Calculated properties

[optB88-vdW//rev-vdW-DF2] reaction Ru(CH2CHCHCH2)(PhEt)* → Ru(CH2CHCHCH)(PhEt)* + H* on Ru(0001) precovered with 1.3 PhEt per nm², 1.59 nm² cell, PhEt: ethylbenzene (remark: the same calculation in rev-vdW-DF2 missed its lab check on clean surfaces' barriers; an adsorbate's ring lies on the surface, and has nearly left its metal): activation energy (E_a) relative to the adsorbed reactant state = 0.53 eV